- clean α-Al2O3(0001), surface Al atom (bonded to 5 O; 1.5 Å below the adsorbate-free surface's top heavy atom) beside reacted SiMe3(OMe) (split into C3H9OSi (on Al and O) and CH3 (on Al)), coverage 0.73 per nm²: PBEsol ΔSCF on r2SCAN+rVV10 geometries (remark: its lab check passed, but had no case like this; its calibration, in a metal, may not carry over; other products may be lower) Al 2p3/2 XPS binding energy referred to the vacuum level of the surface before adsorption and calibrated to a single measured peak 78.71 eV